With transition-state theory on HSE06-D3(BJ)//r2SCAN+rVV10, we obtain for the reaction O-SiHCl2* + H2O → O-SiCl2(OH)* + H2 (co-reactant's ligand exchange; following O-H* + SiHCl3 → O-SiHCl2* + HCl; the grafted Si is bonded to one O of the surface) on low-cristobalite SiO2(101) carrying 4.9 single (Q³) SiOH groups per 100 Å² (1.63 nm² cell) (remark: r2SCAN+rVV10 missed its lab check on barriers) a decadic logarithm of the rate of passage over the barrier (s⁻¹ per empty site) starting from gas at 1 Torr and 100 °C of -7.7, a decadic logarithm of the rate of passage over the barrier (s⁻¹ per empty site) starting from gas at 1 Torr and 200 °C of -6.0, a decadic logarithm of the rate of passage over the barrier (s⁻¹ per empty site) starting from gas at 1 Torr and 300 °C of -4.9, a decadic logarithm of the rate of passage over the barrier (s⁻¹ per empty site) starting from gas at 1 Torr and 400 °C of -4.1, a log10 of the first-order rate constant in s⁻¹ for barrier crossing from the adsorbed state at 100 °C of -5.7 and a log10 of the first-order rate constant in s⁻¹ for barrier crossing from the adsorbed state at 200 °C of -2.2.
With optB88-vdW on rev-vdW-DF2 geometries, we obtain for an ordered monolayer of the aminosilane C8H21NSi (O-H* + R-SiMe2(NMe2) → O-SiMe2R* + HNMe2, R = butyl) on hydroxylated monoclinic HfO2(001) surface carrying 7.6 bridging OH per nm² (2.53 molecules per nm², 2 per cell) (remark: not checked against measurements) a per-molecule reaction energy ΔE_r (from the uncoated surface and gaseous reactant, ΔE_r < 0 favorable) of -1.22 eV.
With r2SCAN on HSE06 geometries, we obtain for Cd_C in cubic diamond (C) (charge -1, spin 1/2, about C3v symmetry, nucleus: C with 4 C at 1.52 to 1.55 Å, 2.29 Å from the atom with the most spin, mean of 3 alike) an integrated spin magnetization in the atom's Voronoi volume of 0.035 electrons.
Calculations on the reaction COH* → CO* + H* on Pt(111) with optB88-vdW//rev-vdW-DF2 (remark: the same calculation in rev-vdW-DF2 missed its lab check) yield an activation barrier relative to the adsorbed reactant of 0.98 eV.
Calculations on Cu on Ge's site in diamond-cubic Ge in Fd-3m (at the measured lattice, charge -1, spin 1, about C3v symmetry, nucleus: Ge with 4 Ge at 2.44 to 2.45 Å, 3.96 Å from the atom with the most spin, mean of 3 alike) with HSE06 (remark: the ground state is unsure; probably depends on the cell's size; sensitive to the k-mesh; the isotropic part lacks core polarization) yield a ⁷³Ge A-tensor principal component with the smallest absolute value of -1.40 MHz, a ⁷³Ge principal hyperfine coupling constant of intermediate magnitude of -1.48 MHz and a largest-magnitude principal value of the ⁷³Ge hyperfine tensor of -3.12 MHz.
With r2SCAN, we obtain for polar orthorhombic (Pca21) ZrO2 with Sr on 6.25% of the cation sites and compensating vacancies on 3.12% of the O sites ((001) film at +2% biaxial strain, one quasi-random Zr30Sr2O62 cell, uniform polarization reversal with oxygen crossing the cation planes, through Pbcm) (remark: not checked against measurements) a ferroelectric switching energy barrier of 138.9 meV per formula unit, an end-point energy difference of the switching path (final minus initial) at fixed dopant arrangement of 0.1 meV per formula unit and a c-axis spontaneous polarization, half the polarization change on switching of 67.6 μC/cm2.
With HSE06 on r2SCAN geometries, we obtain for an O atom (bonded to 3 Ga and 1 Zn; 3.49 Å from the defect) at an O vacancy holding two H (charge 0; as two H on metals; the missing O was bonded to 1 In, 1 Ga and 2 Zn; nearest metals Zn at 1.9 Å, Zn at 2.0 Å, In at 2.2 Å, Ga at 2.3 Å and Ga at 3.6 Å) in amorphous indium gallium zinc oxide with an atomic ratio of In:Ga:Zn = 1:4:1 (remark: such values missed their lab check; a learned potential made the glass; includes a lasting rearrangement of the glass) a ¹⁷O NMR quadrupolar coupling parameter C_Q of -3.04 MHz.
With r2SCAN+rVV10 + harmonic transition-state theory on rescaled rev-vdW-DF2 geometries and vibrations, we obtain for Cl ingress at the Sc-terminated (010) face of ScSi (axes c < a < b, 1.7 Cl atoms/nm², from its most stable site on the surface to that 2.15 to 4.3 Å deep) (remark: not checked against measurements; the saddle leads to a state with a displaced host atom) a base-10 logarithm of the rate constant in s⁻¹ at 200 °C of -53.5, a base-10 logarithm of the rate constant in s⁻¹ at 300 °C of -42.0 and a base-10 logarithm of the rate constant in s⁻¹ at 400 °C of -34.0.
Calculations on Mg on Hf's site next to W on Hf's site in HfZrO4 in Pc (polar orthorhombic phase, Hf and Zr in alternate (001) planes, charge +1, spin 1/2, about C1 symmetry, nucleus: Mg with 6 O at 2.03 to 2.38 Å, part of the defect, 2.1 Å from the atom with the most spin) with r2SCAN on HSE06 geometries (remark: the isotropic part lacks core polarization) yield an isotropic hyperfine constant a(²⁵Mg) of 2.82 MHz and a ²⁵Mg axial hyperfine parameter b (A∥ = a + 2b) of -0.20 MHz.
Calculations on gas-phase ligand exchange between MoH3Cl2 and BH3 to form MoH4Cl and BH2Cl with collision-limit rate theory on CCSD(T)//ωB97X-D3(BJ) (remark: not checked against measurements; no saddle was found, and the real rate may be far lower; the pair may lose H2 instead) yield a log10 of an upper bound on the high-pressure-limit rate coefficient in cm³ molecule⁻¹ s⁻¹ at 100 °C of -17.1, a log10 of an upper bound on the high-pressure-limit rate coefficient in cm³ molecule⁻¹ s⁻¹ at 200 °C of -15.3, a log10 of an upper bound on the high-pressure-limit rate coefficient in cm³ molecule⁻¹ s⁻¹ at 300 °C of -14.0 and a log10 of an upper bound on the high-pressure-limit rate coefficient in cm³ molecule⁻¹ s⁻¹ at 400 °C of -13.2.
With r2SCAN, we obtain for a Ga atom (bonded to 5 O; 3.81 Å from the defect) at interstitial H (charge -1; as a hydroxyl; nearest metals Ga at 2.5 Å, Zn at 2.5 Å, Ga at 2.5 Å, Ga at 2.7 Å and Ga at 2.8 Å) in Ga-Zn-O in the amorphous phase (Ga:Zn at. ratio 2:1) (remark: not checked against measurements; a learned potential made the glass; metals trap two of the electrons; without the cell's charged background, about 0.2 eV higher per unit of positive charge; with the core hole its sign may differ) a Ga 1s binding energy shift without final-state effects, relative to the Ga average in the defect-free film of -0.21 eV and a ΔE_B(Ga 1s, initial state) with respect to the same site in the defect-free cell of -0.04 eV.
With HSE06, we obtain for C_B–Mg_B in cubic BN (charge +1, spin 1/2, about Cs symmetry, nucleus: N with 3 B at 1.52 to 1.53 Å and 1 Mg at 1.85 Å, with the most spin) a ¹⁴N Fermi contact hyperfine constant of 23.8 MHz, a ¹⁴N anisotropic hyperfine constant b (A∥ = a + 2b) of 25.0 MHz, an e²Qq/h (¹⁴N) of 1.16 MHz, an asymmetry parameter η of 0.06, an integrated spin magnetization in the atom's Voronoi volume of 0.437 electrons and a l = 0 projected spin population in the atom's PAW sphere of 0.014 electrons.
With binary-encounter-Bethe (BEB) theory on G0W0 levels//ωB97X-D3(BJ), we obtain for gaseous IrO2F2 (name: difluorodioxoiridium) (remark: not checked against measurements) a total electron ionization cross section at 12 eV of 0.0578 Å², a total electron ionization cross section at 15 eV of 0.411 Å², a total electron ionization cross section at 20 eV of 2.04 Å², a total electron ionization cross section at 30 eV of 5.13 Å², a total electron ionization cross section at 50 eV of 8.32 Å² and a total electron ionization cross section at 70 eV of 9.54 Å².
Calculations on gaseous Hf(NEtMe)2 (name: bis(ethylmethylamido)hafnium) with G0W0@ωB97X-D3(BJ)//ωB97X-D3(BJ) (remark: not checked against measurements) yield a binding energy of occupied level 13, counted from the highest, with levels of like energy grouped of 15.9 eV, a binding energy of occupied level 14, counted from the highest, with levels of like energy grouped of 16.2 eV, a binding energy of occupied level 15, counted from the highest, with levels of like energy grouped of 19.2 eV, a binding energy of occupied level 16, counted from the highest, with levels of like energy grouped of 21.6 eV, a binding energy of occupied level 17, counted from the highest, with levels of like energy grouped of 23.8 eV and a binding energy of occupied level 18, counted from the highest, with levels of like energy grouped of 27.0 eV.
Calculations on disorder due to antisite defects in Al3Ru2 in I4/mmm (long-range order parameter 0.50, where 1 is ordered and 0 random, begun with parallel moments, atoms at rest, averaged over directions, two spin channels in parallel) with r2SCAN + Kubo-Greenwood on PBEsol geometries (remark: not checked against measurements; spin mixing could raise it; a cell changed shape, which a film might not allow; this functional tends to overestimate metals' moments; relaxed without spin) yield a residual electrical resistivity of 254 μΩ·cm.
Calculations on an individual manganese atom adsorbed on the (0001) surface of ruthenium under an equibiaxial compressive strain of 3% with r2SCAN+rVV10 yield a minimum adatom–Ru distance in the ground-state adsorption geometry of 2.54 angstrom, an adatom z coordinate at its ground-state site, with the clean surface's topmost atom at z = 0 of 2.02 angstrom, a Bader charge in the ground-state adsorption site of 0.63 e, an abs(μ_spin) on the adatom (Hirshfeld, lowest site) of 4.43 μ_B and an E(hcp) − E(fcc) of -0.091 eV.
With r2SCAN+rVV10, we obtain for the band of the skeletal bend at Mo bonded to Cl, N and two O (one mode per cell) at the reacting site after the step N-H* + MoO2Cl2 → N-MoO2Cl* + HCl on NH-terminated TiN(111), with NH occupying all the next-layer N sites (0.9 nm² cell) (remark: an idealized termination; the product may have lower forms) a proportion of the band due to the named motion of 76 %.
Calculations on a Zn atom (neighbours O at 1.90, 1.95 and 2.02 Å; H at 1.66 Å; nearest metal Zn at 2.81 Å; 1.66 Å from the defect) at an O vacancy holding one H (charge +1; as H on metal; the missing O was bonded to 4 Zn; nearest metals Zn at 1.7 Å, Zn at 2.0 Å, Zn at 2.2 Å, Zn at 2.7 Å and Zn at 3.2 Å) in Ga-Zn-O in the amorphous phase (Ga:Zn at. ratio 1:2) with HSE06 ΔSCF on r2SCAN geometries (remark: not checked against measurements; a learned potential made the glass; without the cell's charged background, about 0.2 eV higher per unit of positive charge) yield a Zn 2p chemical shift in binding energy, referenced to the average of all Zn sites in the defect-free film of 0.35 eV.
Calculations on an O atom (in C4H10O2Sb; bonded to C and Sb; one of 2 alike) of the adsorbed product of the step Si-H* + Sb(OEt)3 → Si-Sb(OEt)2* + EtOH on silicon (100) surface in the 2×1 reconstruction with one hydrogen atom bonded to each dimer atom (coverage 0.85 per nm²) with r2SCAN+rVV10 (remark: the product may have lower forms) yield an O–C bond length of 1.43 angstrom, an O–Sb bond length of 1.98 angstrom and a height above the topmost non-hydrogen atom of the adsorbate-free surface of 2.8 angstrom.
Calculations on a top La atom (originally bonded to 8 Cl) carrying 2 PEt3 on LaCl3(10-10) (1.96 nm² cell) with r2SCAN+rVV10 (remark: a state may be metastable) yield an atoms-in-molecules (AIM) Bader charge of La of 2.12 e, a total Bader charge on the ligands of 0.18 e, a displacement of the La atom toward the vacuum of 0.79 angstrom, a minimum La-surface bond length of 2.91 angstrom and a number of surface atoms still bonded to the La atom of 7.
With PBEsol on HSE06 geometries, we obtain for Y_Al–Zr_Al in α-Al2O3 in R-3c (charge 0, spin 1/2, about C3 symmetry, nucleus: Al with 6 O at 1.82 to 1.99 Å, 2.91 Å from the atom with the most spin, mean of 3 alike) a ²⁷Al quadrupolar coupling constant of 3.46 MHz and an integrated spin magnetization in the atom's Voronoi volume of 0.003 electrons.
Calculations on Sr_La–H_i in hexagonal La2O3 (charge 0, atom: O with 1 H at 0.98 Å, 5 La at 2.72 to 2.95 Å and 1 Sr at 2.97 Å, 1.0 Å from the defect) with HSE06 ΔSCF on r2SCAN geometries (remark: such values missed their lab check) yield a ΔE_B(O 1s) relative to the same site in the perfect lattice of 2.86 eV and an O 1s core-level shift with respect to the site-averaged pristine bulk value of 2.60 eV.
With r2SCAN+rVV10, we obtain for GaMe3 adsorbed on fluorinated bixbyite Y2O3(111), with 9.3 F per nm² (coverage 0.52 per nm², intact) (remark: not checked against measurements; one of several forms of this termination) an E_ads (negative for stable adsorption) of -1.50 eV.
Calculations on the elementary step Rh(1,5-cyclooctadiene)(cyclopentadienyl)* + O* → Rh(cyclo[CCH2CH2CHCHCH2CH2CH])(cyclopentadienyl)* + OH* over Rh(100) (cod: 1,5-cyclooctadiene) with optB88-vdW//rev-vdW-DF2 (remark: this method puts whole depositions too far uphill; an adsorbate's ring lies on the surface, and has nearly left its metal) yield a ΔE of reaction with adsorbates at infinite separation of -2.00 eV.